Calculated properties

Calculations on PdNiGe₂ [Pmn2₁] (+2.4% strain applied along the [010] axis) with PBEsol yield a density of states within about 0.2 eV of the Fermi level of 0.316 states/eV per atom and a uniaxial stress, positive in tension of 1.952 GPa. Calculations on Ti₂MoIrSi₄ [Pm] ((001)-plane biaxial strain: -3%) with r2SCAN (remark: doubtful: the average over energy may be far from the value at the Fermi level itself, and can even change the other way) yield a density of states within about 0.2 eV of the Fermi level of 0.421 states/eV per atom.